FeNi12In3 (space group P4/mmm) was studied in r2SCAN meta-GGA, where its net spin moment equals 0.51 μB/atom. Within r2SCAN meta-GGA, Tm3Ru (space group Pnma) (remark: metallic, and in good metals electrons carry most of the heat) is found to have a κe (Wiedemann–Franz, 300 K) of 6.6 W/(m K), a bulk-to-shear modulus ratio of 2.13, a longitudinal sound velocity of 3.35 km s⁻¹, a transverse acoustic velocity of 1.80 km s⁻¹, an average elastic wave velocity vm of 2.01 km s⁻¹, a Debye characteristic temperature of 205 K and a κL,min of 0.45 W/(m K). Within r²SCAN+U, ZnMn2O4 (space group Fddd) is found to have a per-atom electron population of the occupied Zn(3d) states of 9.9, a centroid of the occupied Zn 3d PDOS (E_VBM = 0) of -5.29 eV, a per-atom electron population of the occupied Mn(3d) states of 4.9, a centroid of the occupied Mn 3d PDOS (E_VBM = 0) of -3.71 eV, a per-atom electron population of the occupied O(2p) states of 5.2 and a centroid of the occupied O 2p PDOS (E_VBM = 0) of -3.79 eV. C26H32N6NiO8 (space group P-1) was studied in r²SCAN+rVV10, where its effective mass of electrons equals 33.00 m0.